First-principles data

crystal  system  theory  remark  overall reaction energy per atom removed [eV]
LaCl3(10-10)  reaction La* + 3 Cl* + PMe3(g) → La vacancy + LaCl3(PMe3)(g) at a top La atom (originally bonded to 8 Cl), 1.96 nm² cell  r2SCAN+rVV10  not checked against measurements  3.65